amorphous Si₀.₇₆Al₀.₂₄O₁.₇₄N₀.₀₉ by r2SCAN+rVV10 (remark: a learned potential made the glass) -> ε∞ 2.32, static dielectric constant κ 4.68
amorphous Hf₀.₉Al₀.₀₅La₀.₀₅O₀.₇₈N₀.₇₈ by r2SCAN+rVV10 (remark: a learned potential made the glass) -> ε∞ 5.85, static dielectric constant κ 24.2